Simulation summary

Formula; Functional; Remark; Result
Ga hopping along O-Al(for Si⁴⁺)-O at a Si(110)/SiO2 interface, model C (around 3: Si-O-Si 123° and 161°); PET-MAD (a learned potential); -; "energy difference for the hop (final minus initial) -0.216 eV; diffusion barrier 0.0139 eV"
H-doped Σ13(510) W grain boundary (interstitial positions 1 and 3 both occupied); PET-MAD (a learned potential); -; "segregation energy per defect -1.01 eV; excess volume per unit grain boundary area 0.371 Å"
In_Si at the a-Ti0.33(Si,Ge)0.67/Si0.5Ge0.5 contact (sample 2, plane 1, site 2, neighbors: 1 Ti, 2 Ge, 2 Si); HSE06 (VASP, unrelaxed); -; "dopant segregation energy referenced to the bulk -0.506 eV; electron Schottky barrier shift Δφ_Bn 0.265 eV"
Σ5(310) grain boundary in tungsten with oxygen segregated to interstitial site 1; r2SCAN (our DFT code, on a learned potential's structure); -; resistance-area product 2.118 fΩ m²
P_Si at the a-Ti0.33(Si,Ge)0.67/Si0.5Ge0.5 contact (sample 4, plane 1, site 2, neighbors: 2 Ti, 2 Ge, 2 Si); PET-MAD (a learned potential, unrelaxed); -; dopant segregation energy referenced to the bulk -0.293 eV
Si-site Se at the junction of amorphous Ti0.50(Si,Ge)0.50 with Si0.5Ge0.5 (sample no. 13, layer 3, site no. 2, local environment: 1 Ge, 3 Si); PET-MAD (a learned potential, unrelaxed); -; dopant segregation energy referenced to the bulk -0.793 eV
Si0.5Ge0.5 contacted by amorphous Ti0.50(Si,Ge)0.50 (sample 9) with As in place of Ge at site 3 of plane 5 (neighboring atoms: 3 Ge, 1 Si); r2SCAN meta-GGA; -; "extra volume due to the impurity atom 4.88 Å^3; E_res after dopant removal 0.00037 eV; absolute residual volume change after dopant removal 0.53 Å^3"
F2(H3C)Si–OSiF3; CCSD(T) at the basis limit; -; "silicon–oxygen bond dissociation energy (BDE) 6.646 eV; ΔE for the reaction with a CF radical -1.008 eV"
a Σ17(410) grain boundary in Cu with C in hole 1 and O for its roomy atom; PET-MAD (a learned potential); -; "segregation energy per defect -0.6 eV; excess volume per unit grain boundary area 0.909 Å"
one arsenic atom migrating via the Si⁰–Si⁺¹–O pathway (entry 34, with a 2.35 Å Si–Si bond and a 139° Si–O–Si angle) at the model A interface between (111) silicon and SiO2 at a strain of +0.4%; PET-MAD (a learned potential); -; "ΔE_f referenced to the same atom in the Si crystal 4.40 eV; energy difference for the hop (final minus initial) 0.104 eV"
S-doped a-Ti0.50(Si,Ge)0.50/Si0.5Ge0.5 contact (wide sample 3, dopant on Si site 3 in plane 4, coordination: 2 Ge + 2 Si); a tunnelling model on HSE06 + SOC; -; log10 of the specific contact resistivity in Ω·cm² -9.21
Σ5(310) Cu grain boundary with O at interstitial sites 1, 2 and 3; PET-MAD (a learned potential); -; "segregation energy per defect -1.08 eV; grain boundary energy (GBE) -1.62 J/m2; excess volume per unit grain boundary area 1.51 Å"
Pt migrating via a 126° Si⁴⁺-O-Si⁴⁺ linkage (across linkage 6) in model A of the amorphous SiO2 network; HSE06 hybrid DFT; -; "energy difference for the hop (final minus initial) 0.511 eV; diffusion barrier 0.989 eV"
S-doped Mo Σ3(112) GB (open and compact sites both substituted, 3-fold cell); LDA (SIESTA, on a learned potential's structure, single-ζ); -; resistance-area product 0.9825 fΩ m²
O/Al(1 ML)/Ag(111); the mean of r2SCAN and BEEF-vdW; may be unconverged; ΔWF at 1/4 ML coverage -0.18 eV
Σ = 13 (510) copper grain boundary with S inserted in cavity 1 and a second S in place of the tightly packed Cu atom; PET-MAD (a learned potential); -; "segregation energy per defect -0.764 eV; excess volume per unit grain boundary area 1.26 Å"
S migration along the Si¹⁺–Si¹⁺–O path at the Si(110)/SiO2 interface (model D, entry 17, Si–Si distance 2.40 Å, Si–O–Si angle 128°) under +4.0% strain; HSE06 hybrid DFT; -; "energy difference for the hop (final minus initial) 2.35 eV; diffusion barrier 3.75 eV"
(20-21) grain boundary in ruthenium doped substitutionally with carbon at the site of small local atomic volume; r2SCAN (our DFT code, on a learned potential's structure, coarse mesh); -; "segregation energy per defect 0.172 eV; grain boundary energy (GBE) 1.12 J/m2"
arsenic interstitial at site 3 (2 Ti and 6 Si neighbours) in an amorphous Ti0.50Si0.50 contact layer on silicon (sample 6); HSE06 + SOC; -; "dopant segregation energy referenced to the bulk 0.313 eV; electron Schottky barrier shift Δφ_Bn 0.0839 eV"
Ga for Ge in the film (site 10, with 8 Ti as neighbours) at a contact of amorphous Ti0.50(Si,Ge)0.50 on Si0.5Ge0.5, sample 17; r2SCAN (our DFT code, unrelaxed, k points: 4); -; "dopant segregation energy referenced to the bulk 0.191 eV; electron Schottky barrier shift Δφ_Bn -0.000567 eV"
O/Ni/Pt/Ni(111) at +7.7% strain; BEEF-vdW (Quantum ESPRESSO); -; "oxygen adsorption energy (θ = 1/4 ML) -2.62 eV; oxygen adsorption energy for the coverage step from 1/4 to 1/2 ML -1.93 eV; differential O chemisorption energy (1/2 → 1 ML) -0.785 eV; frequency of the oxygen vibration normal to the surface at 1/4 ML coverage 404 1/cm"
Σ11(113) grain boundary in Ir with substitutional S at the loose site in a 2-fold supercell; PET-MAD (a learned potential); -; "segregation energy per defect -0.51 eV; grain boundary energy (GBE) 0.119 J/m2; excess volume per unit grain boundary area 0.782 Å"
N diffusion along the Si³⁺-Si³⁺-O path at the Si(001)/SiO2 interface (model B, entry 2, Si-Si bond length 2.26 Å, Si-O-Si bond angle 125°); PET-MAD (a learned potential); -; "energy difference for the hop (final minus initial) 4.82 eV; diffusion barrier 5.19 eV"
(310) symmetrical tilt boundary (Σ = 5) in molybdenum; r2SCAN (VASP, on a learned potential's structure, coarse mesh); -; grain boundary energy (GBE) 1.82 J/m2
Σ7 (123) boundary in molybdenum with carbon occupying interstitial position 1; LDA (CP2K, unrelaxed, minimal basis); -; resistance-area product 0.5351 fΩ m²
B substituting for Si in plane 3 (site 1, 4 Si neighbors) at the a-Ti0.50Si0.50/Si interface, sample 21; a tunnelling model on r2SCAN (our DFT code, unrelaxed); -; log10 of the specific contact resistivity in Ω·cm² -9.41
B substituting for Si in plane 3 (site 1, 4 Si neighbors) at the a-Zr0.50Si0.50/Si interface, sample 1; a tunnelling model on r2SCAN (VASP, relaxed); -; log10 of the specific contact resistivity in Ω·cm² -9.31
O/Cu(1 ML)/Ru(0001); r2SCAN (our DFT code, four layers); -; "oxygen adsorption energy (θ = 1/4 ML) -2.17 eV; oxygen adsorption energy for the coverage step from 1/4 to 1/2 ML -1.06 eV; differential O chemisorption energy (1/2 → 1 ML) 0.515 eV; ΔWF at 1/4 ML coverage 0.78 eV"
oxygen atom moving along Si(III)-Si(III)-O at the interface between (001)-oriented silicon and SiO2 (model B, entry no. 1, Si-Si bond length of 2.26 Å and Si-O-Si bond angle of 123 degrees) under an applied strain of -6.0%; r2SCAN (CP2K, on a learned potential's structure); -; "energy difference for the hop (final minus initial) 6.46 eV; diffusion barrier 7.04 eV"
in-film In-on-Si substitution with 3 Ti and 3 Si neighbours at the a-Ti0.50Si0.50-on-Si contact (site 1, wide sample 5); a tunnelling model on r2SCAN (VASP, unrelaxed, spin orbit: False); -; log10 of the specific contact resistivity in Ω·cm² -8.94
F3Si-OSiF3 reacting with HF + H2O; CCSD(T) at the basis limit; -; "activation energy barrier 0.178 eV; energy of reaction -0.150 eV"
Ge hopping along Si¹⁺-C(for Si¹⁺)-NH(for O) at a Si(110)/SiO2 interface, model A (entry 48: Si-Si 2.31 Å, Si-O-Si 146°) at +1.4% strain; PET-MAD (a learned potential); -; "energy difference for the hop (final minus initial) -2.05 eV; diffusion barrier 0.0798 eV"